First-principles data

Crystal; Space group; System; Theory; Remark; Result; experimental value
ZrSnSSe3; Cm; -; hybrid DFT (HSE06); doubtful; computed minimum direct energy gap 0.755 eV; -
intermetallic MgCr2Pd9; I4/mmm; -; PET-OMat-S (machine-learned potential); not the ground state; E_f -0.2 eV/atom; -
CoNiAl2; Fm-3m; -; GAM; -; compression modulus 151 GPa; -
Zr2Nb2Ge3 (zirconium niobium germanide); C2/m; under biaxial strain of +0.75% in the (001) plane; DFT (r2SCAN); -; "density of states N(E) averaged over approximately E_F ± 0.2 eV 0.408 states/eV per atom; ΔE vs. the undeformed cell 1.494 meV per atom; average in-plane stress (σ_xx + σ_yy)/2 (tensile > 0) 1.716 GPa"; -
SnCd5SeTe5; Pm; -; DFT (PBEsol); -; E_f -0.3 eV/atom; -
intermetallic Cr3Al4In4; Cm; -; optB88-vdW; not the ground state; "density of states N(E) averaged over approximately E_F ± 0.4 eV 0.628 states/eV per atom; degree of spin polarisation around E_F -22.14 %; maximum spin magnetic moment on a single atom 2.922 μ_B"; -
HfZr2N3 (hafnium zirconium nitride); P21/m; -; DFT (r2SCAN); -; Θ_D (elastic) 599.2 K; -
AgAu2AsS4; Pmn21; -; hybrid DFT (HSE06); -; computed minimum direct energy gap 1.894 eV; -
chalcostibite CuSbS2; Pnma; -3.6% uniaxial strain along [010]; DFT (r2SCAN); -; "ΔE vs. the undeformed cell 7.598 meV per atom; σ_uniaxial (tensile > 0) -3.220 GPa"; -
SrPb2SnTe3S; Pm; [100] axis strained uniaxially by -2%; LAK; -; CBM effective mass 0.31 m_0; -
intermetallic Mn2Ag3Al; P4mm; -; PET-OMat-S (machine-learned potential); -; "Voigt–Reuss–Hill shear modulus 35.85 GPa; Young's modulus (Voigt–Reuss–Hill average) 95.01 GPa; second-order elastic constant C11 145.1 GPa; second-order elastic constant C12 47.49 GPa; second-order elastic constant C13 79.90 GPa; second-order elastic constant C33 111.0 GPa"; -
intermetallic MnNi2; P21/m; [100] axis strained uniaxially by +3%; MEAM (force field); -; "ΔE vs. the undeformed cell 5.626 meV per atom; σ_uniaxial (tensile > 0) 4.990 GPa"; -
intermetallic TaNb5Ir2; P-4m2; -; N12; -; density of states N(E) averaged over approximately E_F ± 0.2 eV 0.623 states/eV per atom; -
cubic dipotassium hexachlororhenate; -; -; DFT (r2SCAN); not the ground state; "lattice constant a 9.848 Å; calculated density 3.318 g cm⁻³; mean NN distance 2.613 Å"; a = 9.88 Å (K2PtCl6 type (J1_1)), density = 3.34 g/cm³
Gd4BiSbN4; P4/mmm; lattice parameters set to Gd4BiSbO4 values; hybrid DFT (HSE06); -; computed E_g 0.0 eV; -
Ba3NiRu2Ir3As6; F222; under biaxial strain of -1.2% in the (100) plane; DFT (PBEsol); -; average volume per atom 20 Å³ per atom; -
Y3ScO6 (yttrium scandium oxide); R3; [0001] axis strained uniaxially by +1.6%; r2SCAN+D3(BJ)-ATM; -; CBM effective mass 1.70 m_0; -
C23H12F3NO6Se4; P-1; lattice parameters set to C23H12F3NO6S4 values; DSH; -; computed E_g 2.7 eV; -
intermetallic Hf3Fe4Ga; R-3m; -; MACE-MPA-0 (machine-learned potential); -; "Voigt–Reuss–Hill shear modulus 85.89 GPa; Young's modulus (Voigt–Reuss–Hill average) 217.4 GPa; second-order elastic constant C11 278.0 GPa; second-order elastic constant C12 101.8 GPa; second-order elastic constant C13 90.50 GPa; second-order elastic constant C33 271.7 GPa"; -
CdPbCu4O6; Pmm2; -; DFT-LDA; doubtful: it includes the strain energy of another functional's geometry; E_f -0.9 eV/atom; -
PbCdSnS3 (lead cadmium tin sulfide); P3m1; -; MS0; -; CBM effective mass 0.26 m_0; -
CsRbBr2I4; R-3m; -; r2SCAN+rVV10; -; harmonic average of the effective mass of holes over crystal directions 1.556 m_0; -
intermetallic NbIr2; Fd-3m; -; hybrid DFT (HSE06); without LO-TO splitting; ω_max(Γ) 286 1/cm; -
intermetallic Ti2FePd9; P4/mmm; -; EAM (force field); -; "Voigt–Reuss–Hill shear modulus 39.50 GPa; Young's modulus (Voigt–Reuss–Hill average) 109.3 GPa; second-order elastic constant C11 186.1 GPa; second-order elastic constant C12 143.9 GPa; second-order elastic constant C13 143.8 GPa; second-order elastic constant C33 181.2 GPa"; -